Simulation summary

Crystal & Symmetry & Functional & Mean atomic volume [Å^3/atom] \\
\hline
LiMn8N12 & P-6m2 & r2SCAN meta-GGA & 11.7 \\
BaTi5Al3 & P21/c & r2SCAN meta-GGA & 22.1 \\
AlSnTaO6 & P2 & r2SCAN+rVV10 & 10.6 \\
Ti4Mn4Al & R-3 & r2SCAN meta-GGA & 14.7 \\